{"formula": "NbH", "case": "(001) film, about 8 Å thick, with Cl for the outermost H", "xc": "optB88-vdW", "work function [eV]": 4.24}
{"formula": "marcasite iron ditelluride", "case": "(010) slab, 6.2 Å film", "xc": "GGA-PBEsol", "work function [eV]": 4.78}